At the BEEF-vdW level, Ti₃SiO₈ [P3m1] (remark: doubtful: it includes the strain energy of another functional's geometry) shows a ΔH_mix relative to SiO₂ (P63/mmc) and TiO₂ (P63/mmc) of 14.10 meV atom⁻¹.